Simulation summary

| Compound | Symmetry | Case | Theory | Remark | Result |
|---|---|---|---|---|---|
| SnIn₂Au₄Sb | I4/mmm, tetragonal | Bi_Sn center, 1/4 substitution | HSE | doubtful | substitutional energy 0.21 eV |
| MnSe | P6₃mc, hexagonal | (10-10)-oriented surface, 3.6 Å thick film | SCAN+rVV10 | not the ground state | magnetic moment 2.50 Bohr magnetons per atom |
| CoNiCuAl3 | P4mm | Au substituting for Ni, 1 in 4 | r2SCAN+rVV10 | doubtful: it includes the strain energy of another functional's geometry | substitutional energy 1.08 eV |
| Cu₃Sr₂O₅ | Cmmm, orthorhombic | (1 0 0)-oriented surface, 5.8 Å thick film | HSE | - | calculated bandgap energy 0.00 eV |
| CrUO₄ | P2₁/c, monoclinic | (0 0 1)-oriented surface, 5.3 Å thick film | HSE | doubtful: it includes the strain energy of another functional's geometry | surface energy γ 1.04 J/m^2 |
| Pt₂CoIrLa₆ | R3, rhombohedral | Y_La center (site 2 of 2), 1/24 substitution | r2SCAN+SOC | - | D(E) averaged from about 0.4 eV below to about 0.4 eV above E_F 0.762 states/eV per atom |
| In₂Pt | Fm-3m, cubic | Ta_Pt center, 1/8 substitution | MS0 | - | substitutional energy 4.26 eV |
| AlAu₂Ba₆ | Fmmm, orthorhombic | - | GGA-PBEsol | - | Debye temperature derived from elastic moduli 127.5 K |